Compound; Symmetry; System; Functional; Remark; Result
vacant arsenic site near the boundary between the HfO₂ overlayer and gallium-terminated GaAs(001); -; 1.8 Å into the GaAs from interface 1, the upper cation-terminated (001) face of GaAs against HfO2, at a site bonded to 4 Ga, Fermi level at the VBM of GaAs, against grey As; r2SCAN; "one site in one model; the defect moves or rebonds away from this site; not converged with the cell's size; not checked against measurements"; ΔE_f, charge state -3 5.30 eV
β-gallia; C2/m; complex of a Ga vacancy defect and Zr substituting for Ga, first Ga site 4-coordinate by O, mean 1.84 Å, second Ga site 4-coordinate by O, mean 1.84 Å, spin-only moments 1 μB (charge -1) and 0 μB (charge -2), charge -1 in a higher-lying local minimum; HSE06; "it has rearranged away from the named sites; one charge is never the lowest (negative U); the carrier changes its orbital on the way; such barriers missed their lab check, and real ones can be far lower"; "classical electron trapping barrier from configuration-coordinate potential energy curves, defect charge -1 before capture 0.34 eV; E_b (Marcus), electron capture, q = -1 0.46 eV"
W(110) slab with a p(2×1) array of O adatoms in threefold-coordinated hollows (½ monolayer); -; "surface W atom (bonded to O and 10 W, and to N of the adsorbate; 1.0 Å below the adsorbate-free surface's top heavy atom; one of 2 alike) beside the adsorbed product of the step Ti(NMe2)4 → Ti(NMe2)3* + NMe2*, at a coverage of 0.88/nm²"; r2SCAN+rVV10; the product may have lower forms; "d(W–O) 2.19 angstrom; shortest W–W bond length 2.61 angstrom; length of the longest tungsten–tungsten bond 3.35 angstrom; surface–adsorbate W–N bond length 2.34 angstrom"
H/Ge(111) at a coverage of one H on every top-layer Ge atom; -; etch step (*Ge)SiCl3 + H2O(g) → *GeH + SiCl3(OH)(g) (H2O breaking the last Si-Ge back bond), periodic slab with a lateral area of 1.25 nm²; HSE06-D3(BJ)//r2SCAN+rVV10; its k-points omit Γ, so the gap may be too wide; "calculated E_gap (thin slab, incl. surface states, before reaction) 1.82 eV; HOMO level of the slab before the etch step (E_vac = 0) -5.17 eV; slab LUMO energy vs. vacuum before the reaction step -3.34 eV; calculated E_g of the thin slab at the TS, surface states included 1.80 eV; calculated HOMO–LUMO gap of the thin slab after the step (including surface states, any gaseous product removed) 1.82 eV; vacuum-aligned highest occupied level of the product slab, free of gaseous products -4.87 eV"
surface step CHCHCHC* → CHCHC* + CH* on aluminum/copper-terminated θ-CuAl₂(101); -; -; RPBE//rev-vdW-DF2; -; E_a from the adsorbed reactant 1.58 eV
wurtzite gallium(III) nitride; P6₃mc; Au substituting for Ga, -2 charge state, 1 × 10²⁰ defects per cm³, excluding phonon scattering by free carriers; PBEsol (partly with r2SCAN force constants) + T-matrix and Boltzmann transport; "the same calculation in r2SCAN missed its lab check on dopants that give free carriers; the defect's scattering is probably a little low; from a small supercell, whose images affect the defect strongly; rough, as an atom is too loosely held to be harmonic"; "average phonon-defect scattering rate at 1 THz 11 ns⁻¹; average phonon-defect scattering rate at 1.5 THz 130 ns⁻¹; average phonon-defect scattering rate at 2 THz 130 ns⁻¹; average phonon-defect scattering rate at 3 THz 27 ns⁻¹; average phonon-defect scattering rate at 4 THz 98 ns⁻¹; average phonon-defect scattering rate at 6 THz 84 ns⁻¹"
perovskite cell of 8 BaZrO₃ units with 1 of its zirconium atoms replaced by silicon; -; zero stress, P1, pseudocubic a ≤ b ≤ c; PBEsol; "the same calculation in PBEsol on the r2SCAN+rVV10 structure missed its lab check; its symmetry isn't settled"; "optical dielectric constant ε_opt (E ∥ a) 4.90; b-axis optical permittivity 4.91; optical dielectric constant along the c axis 4.91"
Si(111) surface with each outermost Si atom capped by one Cl atom; -; "O atom (in O2Ru; bonded to Ru, and to Si of the surface) of reacted RuO4 (split into ClO2Ru (with Cl from the slab, on Si) and 2 × O (on Si)), at a coverage of 0.87/nm²"; HSE06 ΔSCF on r2SCAN+rVV10 geometries; "its lab check passed, but had no case like this; other products may be lower; less sure, as electrons probably drifted into a level that the hole pulls down"; O 1s core-level binding energy (CLBE, from the surface's pre-adsorption vacuum level, aligned to one measured peak) 536.56 eV
an O vacancy with added NH near the interface of amorphous Al2O3 on amorphous In3GaZn2O8; -; 0.4 Å into the amorphous In3GaZn2O8 from interface 1; HISS; "one site in one model; a metastable level in HSE06; the passivant doesn't stay bonded at the defect; includes a wider rearrangement of the stack; its depth differs with its charge; the same calculation in HSE06 missed its lab check"; +4/+3 trap level above the valence band edge of amorphous In₃GaZn₂O₈ 1.34 eV
2H-MoSe₂ (space group P63/mmc) doped with 2.0×10²¹ cm⁻³ antimony occupying 6.25% of the selenium sites; -; layered crystal in bulk form, neutral dopant superlattice, r2SCAN+rVV10 cell parameters of the undoped host, SOC excluded; LAK on r2SCAN+rVV10 geometries; "not checked against measurements; the sampled k-points may miss some valleys"; ε_v − ε_F for the undoped host with a jellium background at matched hole concentration 0.471 eV
rutile GeO2; P42/mnm; Hg on Ge's site, charge +1, spin 1/2, about D2h symmetry, nucleus: Ge with 6 O at 1.84 to 1.92 Å, 2.96 Å from the atom with the most spin, mean of 2 alike; r2SCAN on HSE06 geometries; -; "nuclear quadrupole coupling constant C_Q of ⁷³Ge -19.9 MHz; spin-up minus spin-down electron count in the atom's Voronoi cell 0.000 electrons"
low-density amorphous InGaZnO₄ (4.75 g/cm³); -; "O atom (bonded to 1 In, 1 Ga and 1 Zn; 3.79 Å from the defect) at an O vacancy holding one H (charge -1; as H on metal; the missing O was bonded to 2 In, 1 Ga and 1 Zn; nearest metals In at 1.7 Å, Ga at 2.0 Å, In at 2.4 Å, Zn at 2.7 Å and Zn at 3.4 Å)"; HSE06 on r2SCAN geometries; "such values missed their lab check; a learned potential made the glass; it may ionize in a larger cell; metals trap two of the electrons, and in HSE06 such forms are almost never as stable as charge +1"; ¹⁷O quadrupole coupling C_Q (eQV_zz/h) 4.95 MHz
first intermediate in the aqueous cleavage of the Al-N bond of Al(OH)2(H2O)-NHAl(OH)2(H2O) (a cluster model of AlN) by oxalic acid; -; "3 further explicit waters, etchant at 1 mol/L, a path on which the metal first binds the new group; at this point: with the bond whole and a new group other than water on the metal"; ωB97M-V/SMD//B3LYP-D4; -; "Al(central)–N(leaving) Wiberg index 0.43; IAO charge on the central Al atom 1.45 e; net atomic charge of the leaving N from IAO population analysis -1.04 e"
wurtzite aluminium nitride; -; complex of Hf substituting for Al and Ga substituting for Al, energetically preferred configuration in each charge state; r2SCAN; not checked against measurements; "trace of the relaxation volume tensor for q = +1, E_F at the VBM 9.9 Å3; V_rel (q = +1, E_F = CBM) 16.6 Å3; strain derivative of the defect formation energy, dE_f/dε, for biaxial tension in the (001) plane, q = +1, E_F at the VBM -138 meV/%; formation energy change per unit tensile strain under [100] uniaxial stress, q = +1, E_F at the valence band maximum -49 meV/%"
SiO₂ on Si₀.₇₅Ge₀.₂₅(001) strained to the silicon lattice; -; Si dangling bond (backed by two Si and one Ge, a model of the Pb1 centre) with added O near the interface, depth in Si₀.₇₅Ge₀.₂₅ = 1.0 Å, relative to interface 1; TASK; "one site in one model; a lower structure may be missing; the passivant also bonds to other atoms; its rebonding leaves an atom further out short of a bond; its depth differs with its charge; the same calculation in HSE06 missed its lab check"; thermodynamic charge-state transition energy (0/-1) from the valence band top of Si₀.₇₅Ge₀.₂₅ 0.59 eV
aqueous [Ir(C5H7O2)(H2O)4]²⁺; -; "octahedral, singlet, ligand bound by 2 carbonyl O; ligand, in any protonation state: acetylacetonate"; ωB97M-V/SMD//B3LYP-D4 with no outer waters; -; "IAO net charge q(Ir) 1.37 e; intrinsic atomic orbital charge on the acetylacetonate ligand -0.31 e; IAO charge per coordinated H2O (avg.) 0.24 e; max q_IAO(H) 0.453 e"
hydroxylated α-cristobalite SiO₂(101) (single silanols, 4.9 OH/nm²); -; "band of the Si-O stretch of O bonded to Hf and Si (mixed with the Hf-O stretch of O bonded to Hf and Si; O-C stretch of CH3 bonded to O; one mode per cell) at the reacting site before the step O-Hf(OMe)3* + H2O → O-Hf(OH)(OMe)2* + MeOH (earlier: Hf(OMe)4 monomer binds at O-H and loses OMe as MeOH), lateral cell size 1.6 nm²"; PBEsol; "not checked against measurements; rough, from few k-points"; integrated IR absorption intensity per cell, summed over both in-plane polarisations 190 km/mol
amorphous H₁₂Si₁₀₈ (a-Si:H, 10 at.% H); -; reaction Si-H + H2S → Si-SH + H2 of one molecule with one Si-H bond, one 1.5 Å Si–H bond picked for a low transition state, attacked Si bonded to 1 H and 3 Si, leaving H bonded to 1 Si; PBE0-D3(BJ) on r2SCAN+rVV10 geometries; "barely checked against measurements; a learned potential made the glass; some cells of the glass have a lower form; probably about 0.2 eV too low, to judge by coupled cluster on molecules; the highest of 3 saddles; a higher saddle may lie on the way; the gap nearly closes, so one determinant may be unreliable"; energy of the transition state with respect to the separated reactants (free molecule and glass) 0.66 eV
CH₃CH₂CH₂CH₃(ads) → CH₃CH₂CH₂CH₂(ads) + H(ads) on Al-terminated Ni₂Al₃(10-11); -; -; harmonic transition-state theory on optB88-vdW//rev-vdW-DF2; the same calculation in rev-vdW-DF2 missed its lab check on barriers; "log10 k_f(200 °C) in s⁻¹ 0.4; log10 k_f(300 °C) in s⁻¹ 2.4; log10 k_f(400 °C) in s⁻¹ 3.8; log10(k_rev/s⁻¹) at 300 °C, per site at unit coverages -1.4; reactive sticking coefficient at 300 °C (log10) -8.8"
a shorted capacitor of wurtzite Al0.67Sc0.33N (0001) between Ru(0001) electrodes; -; 8 cation planes thick, ordered alloy with zigzag chains of the rarer cation, hcp Ru strained to fit the film, abrupt single-domain model, with 1 N added for each outermost cation at its top interface, polarized toward the top interface, planes counted from the interface that the polarization points away from; r2SCAN+rVV10; not checked against measurements; "DOS at the Fermi level in cation layer 7 0.0017 per eV per cation; DOS at the Fermi level in cation layer 8 0.011 per eV per cation"
Pt2Al3; P-3m1; free-standing 1.06 nm thick (01-12) film, 15 atomic layers, 300 K, current along [01-1-1]; PBEsol + non-self-consistent spin-orbit coupling on rescaled r2SCAN geometries; not checked against measurements; "ballistic electrical conductance per unit width with a rigid -0.2 eV shift of the Fermi level 4.31 G₀/nm; ballistic electrical conductance per unit width with a rigid -0.1 eV shift of the Fermi level 3.21 G₀/nm; ballistic electrical conductance per unit width with a rigid +0.1 eV shift of the Fermi level 2.81 G₀/nm; ballistic electrical conductance per unit width with a rigid +0.2 eV shift of the Fermi level 2.75 G₀/nm"
hydroxylated bixbyite Y2O3(111), with 3.1 bridging OH per nm²; -; "O atom (in C2H5O; bonded to C, and to Y of the surface; accepting 2 H bonds from O) of reacted EtOH (split into C2H5O (on Y) and H (on O)), coverage 0.52 per nm²"; PBEsol ΔSCF on r2SCAN+rVV10 geometries; "not checked against measurements; other products may be lower"; O 1s core-level binding-energy shift from O bonded to H and C in ethanol vapor -4.54 eV
clean (100) surface of NiO; -; etch step NF3(g) → F (on 1 Ni) + NF2 (on 1 Ni) (NF3 breaking its N-F bond), lateral cell area of 1.38 nm²; transition-state theory on r2SCAN+rVV10; "not checked against measurements; a spin crossing wasn't calculated; no Hubbard U"; "log10(rate/s⁻¹) per free site, from the gas at 1 Torr and 250 °C 3.9; log10(rate/s⁻¹) per free site, from the gas at 1 Torr and 600 °C 3.4; log10 of the rate constant (s⁻¹) from the adsorbed state at 25 °C 8.1; log10 of the rate constant (s⁻¹) from the adsorbed state at 250 °C 10.2; log10 of the rate constant (s⁻¹) from the adsorbed state at 600 °C 11.3"
Pca2₁ ZrO₂ with 6.25% La on cation sites, compensated by vacancies on 1.56% of O sites; -; (001)-oriented film at 0% epitaxial strain, biaxial, one Zr₃₀La₂O₆₃ special quasirandom structure, uniform switching in which polar layers become spacers and vice versa; r2SCAN; not checked against measurements; "ferroelectric switching energy barrier 32.8 meV per formula unit; end-point energy difference of the switching path (final minus initial) at fixed dopant arrangement 21.7 meV per formula unit; half of the polarisation reversal 2P_s along the c-axis 36.9 μC/cm2"
tetragonal zirconium orthosilicate; I4₁/amd; complex of Y substituting for Zr and N substituting for O, charge 0, spin 1, about Cs symmetry, nucleus: O with 1 Si at 1.62 Å, 1 Zr at 2.20 Å and 1 Y at 2.27 Å, 2.7 Å from the atom with the most spin; r2SCAN on HSE06 geometries; in a test radical the isotropic part was over 25% off the all-electron value; "isotropic hyperfine interaction with the oxygen-17 nucleus -4.85 MHz; axial component of the ¹⁷O hyperfine tensor, (A∥ − A_iso)/2 -1.70 MHz"
Pt(111) (clean surface); -; "N atom (in C5H16NSi2; bonded to H and 2 Si, and to Pt of the surface) of reacted SiMe3(NHSiMe3) (split into C5H16NSi2 (on Pt) and CH3 (on Pt)), at a coverage of 0.94/nm²"; r2SCAN ΔSCF on r2SCAN+rVV10 geometries; "not checked against measurements; other products may be lower"; "core-level N 1s binding-energy shift (relative to N bonded to H and 2 Si in gaseous SiMe3(NHSiMe3), after adding the adsorbate-free surface's work function) 0.52 eV; initial-state part of the N 1s shift (relative to N bonded to H and 2 Si in gaseous SiMe3(NHSiMe3), after adding the adsorbate-free surface's work function) 3.34 eV; final-state (screening) part of the N 1s shift (relative to N bonded to H and 2 Si in gaseous SiMe3(NHSiMe3), after adding the adsorbate-free surface's work function) -2.82 eV"
the reaction ZrCpCl3* → ZrCpCl2* + Cl* on Al-terminated D023-ZrAl3(110); -; -; harmonic transition-state theory on optB88-vdW//rev-vdW-DF2; the same calculation in rev-vdW-DF2 missed its lab check on barriers; "log10 k_f(200 °C) in s⁻¹ 11.5; log10 k_f(300 °C) in s⁻¹ 11.7; log10 k_f(400 °C) in s⁻¹ 11.9; log10(k_rev/s⁻¹) at 300 °C, per site at unit coverages 7.4; reactive sticking coefficient at 300 °C (log10) 0.0"
gas-phase dissociation Ti(NMe2)(OH)3⁺ → Ti(OH)3 + NMe2⁺ (rearranged); -; -; ωB97M-V//ωB97X-D3(BJ); not checked against measurements; dissociation energy at 0 K 1.12 eV
orthorhombic nickel monosilicide; Pnma; structure type MnP, lattice parameters b < a < c, loaded normal to (001) under uniaxial strain conditions, zero lateral strain; r2SCAN; "not checked against measurements; the structure may change to another form before the highest stress; not well converged with the k-mesh, so an early peak may not be real; in r2SCAN an instability sets in before the peak"; "theoretical strength σ_th without Poisson contraction (uniaxial strain, first Cauchy stress peak) 29.5 GPa; engineering strain corresponding to the ideal tensile strength 33 %; theoretical strength as a fraction of the constrained modulus 0.115"
non-crystalline In–Ga–Zn oxide with [In]:[Ga]:[Zn] = 4:2:3; -; "In atom (neighbours O at 2.09, 2.10 and 2.13 Å; nearest metal Ga at 3.29 Å; 1.86 Å from the defect) with the most spin in its sphere at an O vacancy holding one H (charge 0; as H on metal; the missing O was bonded to 3 In and 1 Zn; nearest metals In at 1.9 Å, In at 2.4 Å, Zn at 2.5 Å, In at 2.6 Å and Zn at 3.6 Å)"; HSE06 on r2SCAN geometries; "not checked against measurements; a learned potential made the glass; it may ionize in a larger cell; this method's Ga and In couplings were 30 to 70% too small in two measured radicals; the isotropic part lacks core polarization; this form is never the stable one in HSE06"; "isotropic hyperfine interaction with the indium-115 nucleus 6876 MHz; ¹¹⁵In hyperfine coupling tensor principal component (smallest in magnitude) 6779 MHz; intermediate-magnitude principal value of the ¹¹⁵In hyperfine tensor 6782 MHz; principal ¹¹⁵In hyperfine coupling constant of greatest magnitude 7067 MHz"
N on C's site with added H near the interface of nitrided SiO2 on the polar faces of 4H-SiC; -; 3.8 Å inside 4H-SiC at interface 1 with nitrided SiO₂ (Si face, (0001)); HISS; "one site in one model; a metastable level in HSE06; its depth differs with its charge; the same calculation in HSE06 missed its lab check"; "E_t − E_v (+2/+1), 4H-SiC 2.52 eV; E_t − E_v (+1/0), 4H-SiC 1.13 eV"
near-interface O vacancy in Al₂O₃/GaN(0001); -; 1.7 Å into the amorphous Al2O3 from interface 2, the N face, (000-1), of GaN against Al2O3, total charge +1, reaction: H in the O vacancy → the vacancy + H on a nearby anion; HSE06; "one path at one site in one model; an end point may not be fully relaxed; more than one step, with one saddle converged; not checked against measurements"; activation energy of the forward reaction 2.99 eV